Calculated properties

According to RPBE, Cl diffusion along the Σ9 (221)[1-10] symmetric tilt grain boundary in bcc Mo (remark: the same calculation in r2SCAN missed its lab check) has an activation energy including any defect formation (along [1-10]) of 1.83 eV, an activation energy including any defect formation (along [11-4]) of 2.09 eV, an activation energy in the easiest direction minus the bulk's of -1.17 eV and an activation energy in the easiest direction minus the bulk's, plus the segregation energy of -3.28 eV.

At the RPBE level, Ca diffusion along the coincidence interface of Rh(111) with Al-terminated α-Al2O3(0001) (coincidence-site match of 3:1 surface cells, θ = 30°, Al2O3 strain -2.2%, -2.2%) (remark: the same calculation in r2SCAN missed its lab check; an idealized interface; the cell's two interfaces act on each other across the thin layer) shows an activation energy including any defect formation (along [-101]) of 2.05 eV, an activation energy including any defect formation (along [1-21]) of 2.05 eV, an activation energy in the easiest direction minus the bulk's of -0.86 eV and an activation energy in the easiest direction minus the bulk's, plus the segregation energy of -3.07 eV.